[DFT (r2SCAN)] SnPtCa (space group Pnma, no. 62), neutral V_Ca defect, Ca-rich: ΔEf = 3.0 eV
[DFT (r2SCAN)] ZrCa2O4 (0 1 0) (space group Pbca, no. 61): γ_surf = 1.1 J/m2
[DFT (r2SCAN)] ZrSc2N3 (space group Immm, no. 71), O_i defect: O binding energy (one added atom) = 0.25 eV, relaxation volume of one O interstitial = 12.7 Å^3, change in the cell's net magnetic moment due to a single oxygen interstitial = 0.00 μB
[hybrid DFT (HSE06)] chalcopyrite AlCuTe2: Nv*K* for holes (HSE06) = 1.1, smallest eigenvalue of the HSE06 hole effective mass tensor = 0.43 m_0, mh* in the heaviest direction (HSE06) = 0.53 m_0, smallest HSE06-calculated vertical energy distance from the hole band to the next band near the VB edge = 0.01 eV, assured hole Fermi surface complexity factor (HSE06) = 1.1, assured hole density-of-states effective mass (HSE06) = 0.52 m_0
[DFT (r2SCAN)] ZnNi3 (2 2 1) (space group Pm-3m, no. 221): γ_surf = 2.1 J/m2
[DFT (r2SCAN)] Pt7MnGe2 (space group I4/mmm, no. 139): mean atomic volume = 16 Å3/atom
[DFT (r2SCAN)] InCa2N (10-11) (space group P63/mmc, no. 194): γ_surf = 0.6 J/m2
[r2SCAN+rVV10] Bi2Au2Ca3 (1 1 1) (space group Cmmm, no. 65): electron work function = 3.6 eV
[r2SCAN+rVV10] CdP4 (space group P21/c): theoretical density = 3.85 g/cm^3, energy above the convex hull of competing phases = -30 meV/atom, E_coh = 3.25 eV atom⁻¹; vs lab value: density = 3.9 g/cm³ (monoclinic)
[DFT (r2SCAN)] Zr3N2 (space group R-3c, no. 167), no spin: theoretical density = 6.93 g/cm^3, E_coh = 6.91 eV atom⁻¹, Fermi-level density of states = 0.38 per eV per atom
[DFT (r2SCAN)] NbTi2Ge2 (space group P4/mbm, no. 127): net magnetization = 0.0 μB/atom
[HSE06 (on a learned potential's structures, which DFT didn't relax again where its forces were small, with any size correction from that potential's own relaxations, and in HSE06's lattice)] Ta2CaBa3O9 (space group P-3m1, no. 164) (remark: here with no correction for the supercell's size): HSE06 migration barrier of interstitial Cu along the lowest-energy path = 1.011 eV
[DFT (PBEsol)] Ni7CoSi8 (0 1 0) (space group P-1, no. 2), no spin: electron work function = 4.7 eV
[r2SCAN+rVV10] SrSiO3 (space group P-1, no. 2): theoretical density = 3.90 g/cm^3, energy above the convex hull of competing phases = 11 meV/atom, E_coh = 6.36 eV atom⁻¹; vs lab value: SrSiO3 (monoclinic, C2/c): density = 3.65 g/cm³
[the study of doping limits (r2SCAN+rVV10, against HSE06's band edges)] CdCu2SiTeSe3 (space group Cm, no. 8): VBM-referenced Fermi energy at the hole-doping limit = 0.02 eV, n-type pinning energy below the CBM = 0.68 eV
[r2SCAN+rVV10] Bi4Sb2S9 (space group C2/c, no. 15) (remark: no self-trapped carrier was found): self-trapped hole (STH) binding energy = 0.00 eV
[DFT (r2SCAN)] InHf4N2 (space group Cmcm, no. 63), neutral V_N defect, N-rich: ΔEf = 4.0 eV
[DFT (r2SCAN)] In3Rh2Sc3 (space group Cmcm, no. 63): theoretical density = 6.93 g/cm^3, energy above the convex hull of competing phases = 144 meV/atom, E_coh = 4.40 eV atom⁻¹, Fermi-level density of states = 0.55 per eV per atom
[DFT (r2SCAN)] VSc17B36 (space group R-3m, no. 166) (remark: the magnetic order is undecided): net magnetization = 0.0 μB/atom
[the study of adsorption in HSE06+D4 (starting from r2SCAN's structures)] GaZn2CuTe4 (1 0 2) (space group I-42m, no. 121) (remark: at this coverage): E_ads(H) from HSE06+D4 = 0.67 eV
[r2SCANh] LiInC2N4 (space group Pbcn, no. 60): net magnetization = 0.0 μB/atom
[DFT (r2SCAN)] BaPdZn (space group P63/mmc), (11-24) surface: γ_surf = 0.7 J/m2
[hybrid DFT (HSE06)] Mn4CdSr7Sb4O24 (space group P1, no. 1): mean atomic volume = 12 Å3/atom
[DFT (r2SCAN)] triclinic WCuO4: calculated smallest direct band-gap energy Eg,dir = 1.30 eV